- Zr2PdAl3 (R-3m), Hf substituting for Zr, 1 in 8: MS-PBEl DOS near E$_{F}$ (about ±0.4 eV) 0.819 states/eV per atom
- PtRh$_{4}$Ni$_{3}$ (Pmm2): r²SCAN DOS near E$_{F}$ (about ±0.4 eV) 1.190 states/eV per atom, spin polarization ratio near the Fermi energy -22.51 %, largest local spin magnetic moment μ$_{spin}$ 0.973 μB